First-principles data

the gas-phase reaction Cu(acac)2 → Cu(CH3C(O)CHCO)(acac) + CH3, acac: acetylacetonate by optB88-vdW//PBE0-D3(BJ) (remark: not checked against measurements) -> enthalpy of reaction at 298 K 272.9 kJ mol⁻¹
wurtzite beryllium oxide in P63mc, substitutional Mg impurity at the Be site (Mg_Be), charge-neutral by DFT-HSE06 -> Mg self-force constant along the softest principal axis 20.0 eV/Å², middle eigenvalue of the on-site force-constant matrix of Mg 23.6 eV/Å², on-site force constant of Mg along the stiffest direction 23.6 eV/Å²